## Mg2CdSe3 in Cc, Se vacancy, site 4a at 0.37 0.09 0.12, in the growth that favours it most
r2SCAN+rVV10 with HSE06 band edges results
ΔH_f (E_F = E_VBM + E_g/2): 2.02 eV

## TiFePt2 in I4/mmm, (112) surface, ending in TiFePt2 over TiFePt2
DFT-r2SCAN results
electron work function: 4.60 eV

## Li2PdO2 in Immm, zinc incorporated on the lithium sublattice
DFT-HSE06 results
remark: further charges may be stable
charge-state transition level (+1/0) referenced to the VBM: 2.36 eV
charge-state transition level (+1/0) under the CBM: 0.84 eV

## Zn2SnSe4 in I-4, aluminum incorporated on the tin sublattice
r2SCAN+rVV10 with HSE06 band edges results
remark: further charges may be stable
charge-state transition level (0/-1) referenced to the VBM: 0.33 eV
charge-state transition level (0/-1) under the CBM: 1.45 eV